Calculated properties

| formula | space group | experiment | functional | result |
|---|---|---|---|---|
| monoclinic perovskite BiMnO₃ | C2/c | BiMnO3 (monoclinic perovskite, C2): ordered moment = 3.2 μB (for Mn, 20 K, neutron powder diffraction) | MS2 | Mn spin moment 3.24 μ_B |
| B₆O | R-3m | bulk modulus = 228 GPa | SCAN | bulk modulus 241 GPa |